DFT results

compound & symmetry & functional & density of states within about 0.4 eV of the Fermi level [states/eV per atom] \\
\hline
Mo-Al compound Mo$_2$Al & P$\bar{3}$m1 & OFR2 & 0.502 \\